| crystal | case | functional | remark | result |
|---|---|---|---|---|
| amorphous SiO2 slab bearing 4.1 OH per square nanometer of surface | band of the N-C stretch of CH3 bonded to N (mixed with the N-C stretch of CH2 bonded to C and N; the higher in wavenumber of 2 such; one mode per cell) at the reacting site before the step O-H* + O-Hf(NEtMe)3* → (O)2Hf(NEtMe)2* + HNEtMe (earlier: Hf(NEtMe)4 binds at O-H and loses NEtMe as HNEtMe), 1.5 nm² cell | rev-vdW-DF2 | one small patch, and a learned potential made the glass | mean length of the bonds involved in the stretch 1.469 Å |
| amorphous Si3N4 surface terminated with 4.3 NH2 and 4.3 NH groups per nm² | band of the symmetric N-H stretch of weakly hydrogen-bonded NH2 bonded to Si (one mode per cell) at the reacting site before the step N-H* + SiMe3(NMe2) → N-SiMe3* + HNMe2, 1.2 nm² cell | r²SCAN+rVV10 | one small patch, and a learned potential made the glass | mean length of the bonds involved in the stretch 1.017 Å; longitudinal interatomic force constant (Cartesian IFC) of the bond 39.7 eV/Å²; H···N hydrogen-bond length 2.34 Å |